Computed values

LAK gives HfMgO6SrTi in Pmmm (remark: doubtful: it includes the strain energy of another functional's geometry) a Sr2HfTiO6–Mg2HfTiO6 mixing energy (P4/mmm endmembers as reference) of 2.965 meV atom⁻¹.